DFT results

- Lu4N2O3 (#12): DFT (r2SCAN) average distance from the Lu site to its first coordination shell 2.250 Å
- Lu7InO12 (#6): DFT (r2SCAN) average distance from the Lu site to its first coordination shell 2.321 Å